{"formula": "HfAlB4", "sg": "P6/mmm, #191", "xc": "r2SCAN", "bulk modulus [GPa]": 219}